DFT results

Crystal, Case, Theory, Hirshfeld charge on the P atom [e], Hirshfeld charge on each methyl ligand [e], Hirshfeld charge on the ethylmethylamido ligand [e], Hirshfeld spin population on the P atom, Hirshfeld spin population on each methyl ligand, Hirshfeld spin population on the ethylmethylamido ligand
gaseous PMe2(NEtMe)⁺, "doublet, cation of: (ethylmethylamino)dimethylphosphine", ωB97X-D3(BJ), 0.40, 0.13, 0.33, 0.49, 0.07, 0.35